Crystal, Space group, Case, Theory, Remark, Result
ordered ZrSSe₀.₅Te₀.₅, Pm, "2D slab, 2 layers", DFT-LDA, doubtful, density of electronic states g(E) within roughly 0.2 eV on either side of the Fermi level 0.139 states/eV per atom
ReMoS₂Se₂, Cm, "2D slab, 2 layers", DFT-LDA, -, density of electronic states g(E) within roughly 0.2 eV on either side of the Fermi level 0.445 states/eV per atom
ZrN, P6₃/mmc, "(101̄0) face, 8.2 Å film", DFT (r2SCAN), -, density of electronic states g(E) within roughly 0.2 eV on either side of the Fermi level 0.354 states/eV per atom
ordered Hf₀.₅Ti₀.₅N, P3̄m1, "(101̄0) face, 10.5 Å film", DFT (PBEsol), -, density of electronic states g(E) within roughly 0.2 eV on either side of the Fermi level 0.427 states/eV per atom
CoCu2, C2/m, "(100) surface, 18.4 Å film", DFT (PBE), -, density of electronic states g(E) within roughly 0.2 eV on either side of the Fermi level 0.937 states/eV per atom; spin polarisation in the vicinity of the Fermi level -61.28 %; highest spin moment of any atom 1.548 μ_B
PbAgLi₂, F4̄3m, "(110) face, 9.4 Å film", DFT (PBE), -, density of electronic states g(E) within roughly 0.2 eV on either side of the Fermi level 0.385 states/eV per atom
TaNb2C3, I4/mmm, "(001) surface, 13.5 Å film", PW91, -, density of electronic states g(E) within roughly 0.2 eV on either side of the Fermi level 0.326 states/eV per atom
NiSiAs, F4̄3m, "(110) face, 3.9 Å film", revPBE, -, density of electronic states g(E) within roughly 0.2 eV on either side of the Fermi level 0.687 states/eV per atom
SnTi₃, Cmcm, "(001) face, 4.7 Å film", DFT (PBE), -, density of electronic states g(E) within roughly 0.2 eV on either side of the Fermi level 1.997 states/eV per atom
NiPtS₂, R3m, "2D slab, 1 layer", LDA (VWN), -, density of electronic states g(E) within roughly 0.2 eV on either side of the Fermi level 0.607 states/eV per atom
WTiNaO₄, P3m1, "2D slab, 2 layers", DFT-LDA, -, density of electronic states g(E) within roughly 0.2 eV on either side of the Fermi level 0.471 states/eV per atom; spin polarisation in the vicinity of the Fermi level 27.43 %; highest spin moment of any atom 0.557 μ_B
ordered MnPS₁.₅Te₁.₅, Cm, "2D slab, 2 layers", rev-vdW-DF2, -, density of electronic states g(E) within roughly 0.2 eV on either side of the Fermi level 0.362 states/eV per atom; spin polarisation in the vicinity of the Fermi level 45.78 %; highest spin moment of any atom 3.942 μ_B
GaCo, -, "(110)-cut slab, about 12 Å thick, with Al for the outermost Ga", DFT (PBE), -, density of electronic states g(E) within roughly 0.2 eV on either side of the Fermi level 0.606 states/eV per atom
Pt2AgCu3, Amm2, "(010) surface, 7.4 Å film", DFT (r2SCAN), doubtful, density of electronic states g(E) within roughly 0.2 eV on either side of the Fermi level 0.348 states/eV per atom
ordered W₀.₈Mo₀.₂, R3̄m, "(0001) face, 9.1 Å film", DFT (PBE), -, density of electronic states g(E) within roughly 0.2 eV on either side of the Fermi level 0.713 states/eV per atom
TlAuP2, R3m, "(11-20) surface, 4.0 Å film", DFT (PBEsol), -, density of electronic states g(E) within roughly 0.2 eV on either side of the Fermi level 0.494 states/eV per atom
TiSi, -, "(010)-cut slab, about 8 Å thick, with Zr for the outermost Ti", DFT (PBE), -, density of electronic states g(E) within roughly 0.2 eV on either side of the Fermi level 0.687 states/eV per atom
Sb₂AsS₂, C2/m, "(110) face, 3.7 Å film", DFT (PBEsol), -, density of electronic states g(E) within roughly 0.2 eV on either side of the Fermi level 0.155 states/eV per atom
Sn₂Zn₂Ba, -, "(100)-cut slab, about 7 Å thick, with Cs for the outermost Ba", DFT (PBEsol), -, density of electronic states g(E) within roughly 0.2 eV on either side of the Fermi level 0.478 states/eV per atom
SnCu₂Ag, Cmcm, "(001) face, 6.6 Å film", BLYP, doubtful, density of electronic states g(E) within roughly 0.2 eV on either side of the Fermi level 0.376 states/eV per atom
Al₅Ni₃Fe₂, C2/m, "(010) face, 4.0 Å film", DFT (PBEsol), doubtful, density of electronic states g(E) within roughly 0.2 eV on either side of the Fermi level 1.331 states/eV per atom
Ru₂Rh, P3̄m1, "(101̄0) face, 11.7 Å film", PW91, -, density of electronic states g(E) within roughly 0.2 eV on either side of the Fermi level 1.310 states/eV per atom
hexagonal MoP, -, "(112̄0) face, 9.6 Å film", WC, -, density of electronic states g(E) within roughly 0.2 eV on either side of the Fermi level 0.884 states/eV per atom
ZrVC2, R-3m, -, DFT (r2SCAN), -, density of electronic states g(E) within roughly 0.2 eV on either side of the Fermi level 0.436 states/eV per atom; Fermi-surface average of v_F 4.140 10⁵ m/s